Within r2SCAN, a Ga atom (bonded to 5 O; 3.14 Å from the defect) at an O vacancy holding two H (charge +2; as one H on metal and a hydroxyl; the missing O was bonded to 3 In and 1 Zn; nearest metals In at 2.1 Å, In at 2.1 Å, In at 2.6 Å, Zn at 2.7 Å and Ga at 3.2 Å) in melt-quenched amorphous InGaZnO4 (quench rate 3 K/ps) (remark: not checked against measurements; a learned potential made the glass; without the cell's charged background, about 0.2 eV higher per unit of positive charge; with the core hole its sign may differ) is found to have a Ga 1s binding energy shift in the initial-state approximation, relative to the Ga mean in the pristine film of 0.13 eV and an initial-state contribution to the Ga 1s binding energy shift, referenced to the same atom with no defect present of 0.15 eV.